According to r2SCAN+rVV10, rock salt AlN with Sr on 4.17% of the cation sites and Zr on 4.17% of the cation sites (stress-free, one quasi-random Al44Sr2Zr2N48 cell) has an ECN(N) of 5.7 and an average bond length of N of 2.045 Å.

At the r²SCAN level, AlAs (F-43m) with a substitutional cadmium concentration of 1.4×10²¹ cm⁻³ (6.25% of the aluminum sublattice) (neutral dopants arranged periodically, cell fixed to the undoped r2SCAN cell) (remark: not checked against measurements) shows a change in the Fermi level's distance below the VBM on including SOC (rigid bands of the undoped host holding as many holes) of 0.087 eV.

At the GGA-PBEsol level, the band of the antisymmetric C-H stretch of CH2 bonded to C and N (2 modes per cell) at the reacting site before the step O-SiH2(NEt2)* + H2O → O-SiH2(OH)* + HNEt2 (earlier: SiH2(NEt2)2 binds at O-H and loses NEt2 as HNEt2) on a-InGaZnO4 surface at a coverage of 6.9 OH/nm² (cell covering 1.2 square nanometres) (remark: not checked against measurements; one small patch, and a learned potential made the glass) shows an infrared band strength per cell for out-of-plane polarisation of 5.4 km/mol.

According to optB88-vdW//rev-vdW-DF2, SiH2I2 on the CH3-modified TaSi2(10-12) slab (silicon termination, initial CH3 surface density 7.9 per nm²) (1.53 nm² of surface per periodic cell) (remark: the same calculation in rev-vdW-DF2 missed its lab check on clean surfaces; the surface itself rearranges; an adsorbed state may be short-lived; it may split as it lands; the layer has a lower arrangement that the search missed) has an adsorbate binding energy (negative = attractive) of -0.54 eV.

According to r2SCAN on HSE06 geometries, K on Ga's site in wurtzite GaN [P63mc] (charge 0, spin 1, about Cs symmetry, nucleus: Ga with 4 N at 1.92 to 1.94 Å, 1.94 Å from the atom with the most spin, mean of 2 alike) (remark: the isotropic part lacks core polarization; in a test radical the isotropic part was over 25% off the all-electron value) has a ⁶⁹Ga isotropic hyperfine coupling of -44.3 MHz and an anisotropic part (A∥ − a_iso)/2 of the ⁶⁹Ga hyperfine interaction of -0.94 MHz.

At the r²SCAN level, the V_Nb–Cl complex in Nb2N (diniobium nitride) [P-31m] (Cl coordination: 5 Nb + 4 N, incl. E_f(V_Nb) vs. elemental Nb, Cl source: HCl, H2 released) (remark: not checked against measurements) shows a solution energy E_sol excluding zero-point energy of 3.77 eV and a dissolution energy including zero-point vibrational energy of 3.77 eV.

At the PBE0-D3(BJ)/SMD//B3LYP-D4 with 12 explicit outer waters level, the complexation reaction [MoO4]²⁻ + C6H6O = [MoO3(C6H5O)(OH)]²⁻ in water (ligand, in any protonation state: phenolate) (remark: not checked against measurements, and ωB97M-V/SMD's mean absolute error on binding constants is 2.5 log units) shows a log K value for the reaction at 25 °C of -7.2.

At the r²SCAN level, the oxygen–scandium complex (O_i–Sc_Si) in 4H-silicon carbide (4H polytype, charge -3, on the Si site with 4 C at 1.88 to 1.89 Å, atom: O with 3 Si at 1.76 to 1.78 Å, 1 Sc at 1.98 Å and 2 C at 2.29 Å, part of the defect) shows a ground-state Bader charge of O of -1.65 e.

At the GGA-PBEsol level, ferroelectric orthorhombic (Pca2_1) Hf0.5Zr0.5O2 with 1.56% uncompensated oxygen vacancies (per O site) (0% biaxial strain relative to the polar phase's (001) plane, lowest-energy orientation for this phase, one Hf16Zr16O63 SQS cell) (remark: not checked against measurements) shows a pseudocubic lattice parameter, shortest axis of 5.034 Å, a median of the three pseudocubic lattice parameters of 5.047 Å and a largest pseudocubic lattice parameter of 5.241 Å.

At the rev-vdW-DF2 level, the reaction MoCp2Cl2* → MoCp2Cl* + Cl* on Mo(110) precovered with 24.0 B per nm² (1.75 nm² of surface per periodic cell) (remark: this method missed its lab check on clean surfaces' barriers; the search may have missed a lower arrangement of the layer) shows an activation energy (Ea) relative to the adsorbed reactant state of 0.38 eV and a transition-state energy referenced to the vapor-phase reactant of -1.63 eV.

According to LDA on r2SCAN+rVV10 geometries, Y-for-Hf substitution at the (010)-plane 180° ferroelectric domain wall in o-phase (Pca2_1) HfO2 (tetragonal pattern retained, polar layers in registry, -2% biaxial strain perpendicular to the polar axis, charge state -1, defect at fractional (0, 0, 0) of the non-polar parent, 52 Å² of wall area per defect) (remark: not checked against measurements; the wall is held partway through a step, so it depends on the defects' spacing; uncorrected for its images' field, which can attract the wall) has a binding energy of the defect to the domain wall, positive for attraction of 0.369 eV.

According to transition-state theory on r2SCAN+rVV10 with PBEsol's prefactor, a single Bi adatom at an A step (with a square microfacet) of Rh(111) (remark: this method missed its lab check on barriers; the slab's magnetism may be an artefact) has a Γ_hop per path for step descent at 25 °C of 1400 s⁻¹, a Γ_hop per path for step descent at 100 °C of 88000 s⁻¹, a Γ_hop per path for step descent at 250 °C of 1e+07 s⁻¹ and a Γ_hop per path for step descent at 400 °C of 1.4e+08 s⁻¹.

According to RPBE//r2SCAN+rVV10, the reaction Si-H* + GaEt3 → Si-Et* + GaHEt2 (ligand's swap with surface hydrogen) on H-saturated Si(100)-2×1 (two H per dimer, one on each Si) (calculated in a cell of 1.18 square nanometers) (remark: not checked against measurements) has an energy barrier relative to the adsorbed reactants of 1.47 eV, an energy of the transition state with respect to the infinitely separated reactants of 1.87 eV, a back-reaction barrier from the surface-bound products of 1.19 eV and an overall barrier height including desorption, max(Ej − Ei) over all states i and later states j of 1.87 eV.

At the HSE level, the tin–hafnium complex (Sn_Si–Hf_Si) in α-quartz silica [P3_221] (charge -1, spin 1/2, about C1 symmetry, nucleus: O with 1 Si at 1.59 Å and 1 Sn at 2.06 Å, 2.06 Å from the atom with the most spin) (remark: a lower, rearranged state exists) shows a ¹⁷O HFC principal value Aii (lowest in magnitude) of -67.3 MHz, an intermediate-magnitude principal value of the ¹⁷O hyperfine tensor of -67.8 MHz, a ¹⁷O HFC principal value Aii (greatest in magnitude) of -154 MHz and an A_iso^core(¹⁷O) of 23.2 MHz.

At the r2SCAN+rVV10 level, the reaction H2 → H* + H* (dissociative adsorption) on Re(0001) clean surface (cell cross-section 1.05 nm² parallel to the surface) (remark: this method missed its lab check on barriers) shows an activation barrier relative to the adsorbed state of 0.06 eV, a TS energy vs. separated reactants of -0.53 eV and a reverse barrier height Eb,rev of 1.18 eV.

According to binary-encounter-Bethe (BEB) theory on G0W0 levels//ωB97X-D3(BJ), gaseous CoH(iPr-amd) (name: (N,N'-diisopropylacetamidinato)hydridocobalt) (remark: not checked against measurements) has a total electron-impact ionization cross section Q_ion(50 eV) of 28.1 Å², a total electron-impact ionization cross section Q_ion(70 eV) of 30.1 Å², a total electron-impact ionization cross section Q_ion(100 eV) of 29.8 Å², a total electron-impact ionization cross section Q_ion(200 eV) of 24.5 Å², a total electron-impact ionization cross section Q_ion(500 eV) of 14.8 Å² and a total electron-impact ionization cross section Q_ion(1000 eV) of 9.13 Å².